Computed values

[r²SCAN] Y5Zr4Co4 in I4/m, No. 87: log moment slope with log volume = 1.74, hydrostatic bulk modulus = 71.3 GPa
[r²SCAN] Zr3Mn2In3 in P-62m, No. 189: log moment slope with log volume = 1.06, hydrostatic bulk modulus = 91.4 GPa
[r²SCAN] SrRh2Ga2B in P4/mmm: log moment slope with log volume = 3.65, hydrostatic bulk modulus = 109 GPa
[r²SCAN] Hf2CoSi2 in C2/m: log moment slope with log volume = 2.68, hydrostatic bulk modulus = 173 GPa
[r²SCAN] TiW in Cmmm: log moment slope with log volume = 2.03, hydrostatic bulk modulus = 187 GPa
[r²SCAN] CaHf2Zn9 in R-3m: log moment slope with log volume = 0.48, hydrostatic bulk modulus = 96.5 GPa
[r²SCAN] Ti4NbRh5 in P4/mmm: log moment slope with log volume = 3.94, hydrostatic bulk modulus = 207 GPa
[r²SCAN] La2MnGa6 in Fm-3m, No. 225: log moment slope with log volume = 1.01, hydrostatic bulk modulus = 70.9 GPa
[r²SCAN] Zr2Co5GaB2 in P4/mbm, No. 127: log moment slope with log volume = 6.71, hydrostatic bulk modulus = 192 GPa
[r²SCAN] ordered Sr0.625Ca0.375 in Cmmm, No. 65: log moment slope with log volume = 4.02, hydrostatic bulk modulus = 13.5 GPa
[r²SCAN] Ti8CN3 in C2/m, No. 12: log moment slope with log volume = 0.91, hydrostatic bulk modulus = 174 GPa
[r²SCAN] FeGe2 in Fm-3m: log moment slope with log volume = 1.97, hydrostatic bulk modulus = 71.6 GPa
[r²SCAN+U] Ba2CuZnFe2F14 in C2/c: log moment slope with log volume = 0.01, hydrostatic bulk modulus = 60.3 GPa
[r²SCAN+U] BiMnRhO6 in P42nm, No. 102: log moment slope with log volume = 2.38, hydrostatic bulk modulus = 162 GPa
[r²SCAN] Y2Co2GeSiC in Cm, No. 8: log moment slope with log volume = 3.56, hydrostatic bulk modulus = 121 GPa
[r²SCAN] ordered Hf0.2Ti0.8In in P4/mmm, No. 123: log moment slope with log volume = 2.86, hydrostatic bulk modulus = 94.5 GPa